Calculated properties

BTe (space group #194) by DD-RSH-CAM with spin-orbit coupling -> calculated band gap 1.5 eV
Ge3As2Te6 (space group #160) by HSE06 hybrid DFT -> calculated least direct gap 0.15 eV
Li2MgNiAs2 (space group I-42d), (101) surface by RPBE -> adsorption energy of H by RPBE -0.03 eV
V4Ni12Cu3Ga (space group #11) by r2SCAN meta-GGA -> formation energy -0.2 eV/atom
BiAlB2O6 (space group #15) by r2SCAN meta-GGA -> formation energy -2.4 eV/atom
Ir7PtB8Br (space group #59) by r2SCAN meta-GGA -> volume 14 Å³/atom
Pd3Te2 (space group #63) by r2SCAN+rVV10 -> shear modulus 29 GPa, Young's modulus 80 GPa
BaMg9Pt2 (space group #141), (101) slab by RPBE -> adsorption energy of H by RPBE -0.32 eV